Calculated properties

substrate-free HfO2 film 8 cation layers thick, cut parallel to the (112) plane of the tetragonal P42/nmc crystal, indexing cell 3.6 Å × 3.6 Å × 5.2 Å, H2O uptake of 2 per 36 Å² per side by r2SCAN+rVV10 (remark: this method missed its lab check; it may have no barrier to the lower form; only metastable) => surface energy (mean of both faces, relative to the crystal and free H2O at 0 K) 0.2 J/m2
unsupported ultrathin film of alpha-phase Ga2O3 (corundum, R-3c) consisting of 6 cation layers parallel to (10-10), indices in the a, b, c = 5.0, 5.0, 13.4 Å setting, adsorbate-free by r2SCAN on r2SCAN+rVV10 geometries (remark: not checked against measurements; it may have no barrier to the lower form; only metastable) => surface energy (mean of both faces) 1.7 J/m2, energy relative to the bulk β (C2/m) phase 635.7 meV per cation, magnitude of the difference between its faces' vacuum levels 0.00 eV